Simulation summary

- Hf in P63/mmc, coherent twin boundary on (10-12): r2SCAN (remark: not checked against measurements) planar fault energy 455 mJ/m²
- Ba$_{2}$HfO$_{4}$ in I4/mmm: DD-PBE0 on r2SCAN+rVV10 geometries calculated E$_{g}$ 5.40 eV
- Li2PdAl in F-43m: TASK (remark: not checked against measurements) ρλ at constant λ 8.28 ×10⁻¹⁶ Ω m²
- anatase TiO2, (001) film strained 50% of the way to the lattice of LaNiO3, space group I41/amd, the ideal anatase cell's axes a ≤ b: PBEsol (remark: the same calculation in r2SCAN+rVV10 missed its lab check; r2SCAN+rVV10 missed a lab check of how strain shifts anatase's soft mode) soft-mode frequency along the a axis 218 1/cm, soft-mode frequency along the b axis 218 1/cm, soft-mode wavenumber along c 329 1/cm, soft-mode fraction of the ionic dielectric constant along a 0.85, soft-mode fraction of the ionic dielectric constant along b 0.85, relative contribution of the soft mode to the lattice dielectric constant along c 1
- wurtzite-type AlN with scandium substituted on 27.1% of the cation sites, (0001)-oriented film at 0% biaxial strain, single Al$_{35}$Sc$_{13}$N$_{48}$ special quasirandom structure: r2SCAN (remark: the same calculation in r2SCAN+rVV10 missed its lab check) ε∞ (E ⊥ c) 4.82, electronic dielectric constant along [0001] 5.03
- Al substituting for one Si atom at a depth of 3.0 Å in Si-terminated NiSi$_{2}$(111): rev-vdW-DF2 (remark: this method missed its lab check on pure metals) substitutional formation energy E$_{form}$ (Al supplied by solid aluminum, Si removed to solid silicon) -0.82 eV, segregation energy relative to the equivalent site 4.6 Å below the surface (negative if this site is favored) -0.03 eV
- Zr$_{4}$Al$_{3}$ in P6/mmm, Zr_Al–V_Al defect complex: RPBE + transition-state theory with r2SCAN vibrations (remark: the same calculation in r2SCAN missed its lab check on diffusion in compounds; a lower path may exist) log10(D$_{defect}$,c / cm² s⁻¹) at 300 °C -47.1
- ionization equilibrium [MnF(H$_{2}$O)$_{5}$]⁺ ⇌ H⁺ + [MnF(OH)(H$_{2}$O)$_{4}$] in aqueous media: ωB97M-V/SMD//B3LYP-D4 with no outer waters and a literature proton hydration energy (remark: this method missed its lab check; the method's mean absolute error on like measurements is 4.1 log units) acid dissociation constant (pKa) at 25 °C 12.0, Δ$_{r}$G° at 25 °C 68.3 kJ mol⁻¹
- amorphous In-Ga-Zn oxide (In:Ga:Zn = 5:1:3), Ga atom (with a share of the trapped electrons; neighbours O at 1.93, 1.95, 2.05 and 2.12 Å; nearest metal Zn at 2.66 Å; 1.61 Å from the defect) at an O vacancy (charge 0; the missing O was bonded to 1 Ga and 2 Zn; nearest metals Ga at 1.6 Å, Zn at 1.7 Å, Zn at 1.7 Å, Zn at 3.0 Å and Zn at 3.2 Å): LAK on r2SCAN geometries (remark: such values missed their lab check; a learned potential made the glass) quadrupole interaction constant C_Q of the ⁷¹Ga nucleus -14.0 MHz, EFG asymmetry parameter η 0.27
- monoclinic HfO$_{2}$($\bar{1}$11) hydroxylated to 2.3 bridged and 2.3 terminal OH groups/nm², C atom (bonded to 2 F and C) of intact adsorbed hexafluorobutadiene, adsorbate coverage of 0.76 per nm²: r2SCAN ΔSCF on r2SCAN+rVV10 geometries (remark: its lab check passed, but had no case like this; a bond of the surface opens) C 1s XPS peak position on a binding-energy scale zeroed at the adsorbate-free surface's vacuum level and calibrated with one measured line 294.48 eV
- dissociation of gas-phase PtCl(CO)$_{2}$⁺ into Pt(CO)$_{2}$⁺ and Cl: ωB97M-V//ωB97X-D3(BJ) (remark: not checked against measurements) 0 K dissociation energy 2.42 eV
- gaseous MoCl5(SH)⁻, doublet, anion of: pentachloro(sulfanyl)molybdenum: ωB97X-D3(BJ) max. bond angle Cl-Mo-S 177 °
- N on O's site in amorphous In-Ga-Zn oxide (In:Ga:Zn = 2:1:1), at an O site originally bonded to Zn at 1.97 Å, In at 2.16 Å, In at 2.18 Å, In at 2.26 Å: r2SCAN (remark: a learned potential made the glass; not checked against measurements, and a related check on crystals missed; a single hole may be bound too weakly; one site in one model) effective correlation energy U_eff 0.38 eV
- N_O at the head-to-tail 90° (011) DW in o-HfO$_{2}$ (Pca21), a twin that exchanges b and c, by the operation (a,c,b), charge -1, defect at (0.25, 0.75, 0.25) of the non-polar parent's cell, O site 3-fold in one domain and 4-fold in the other, one defect per 74 Å² of wall: r2SCAN on r2SCAN+rVV10 geometries (remark: not checked against measurements; the periodic cell distorts the wall's potential step; uncorrected for its images' field, which can attract the wall) absolute value of the defect energy difference between the two domains 0.358 eV
- interstitial Ga atom in OSG (SiCOH) with two methyl groups per three Si atoms, midgap Fermi level: r2SCAN (remark: not checked against measurements; the glass is a bond-switching model) stable charge state q 1 e
- CoOI⁻(g) → CoI⁻(g) + O(g): ωB97M-V//ωB97X-D3(BJ) (remark: not checked against measurements; unsure, as CCSD(T) disagrees; a ground state's spin is unsure) 0 K dissociation energy 5.34 eV